Simulation summary

trigonal O<sub>6</sub>Pd<sub>2</sub>Zr (space group P-31m), Ag<sub>Pd</sub> center, site fraction 1/6
functional: DFT-LDA
remark: doubtful
net spin moment of the cell: 0.428 μB
largest spin moment on one atom: 0.138 μB

Mn3TeO8 (space group P2), neutral O interstitial, 24-atom cell
functional: HSEsol
net spin moment of the cell: 22 μB
largest spin moment on one atom: 3.501 μB